Simulation summary

With LDA, we obtain for Ca6S2Se3Te (space group C2/m, no. 12) (remark: doubtful: it includes the strain energy of another functional's geometry) an energy relative to the composition-weighted average of Ca2SeTe and Ca2SeS in their R-3m forms of 19.56 meV per atom.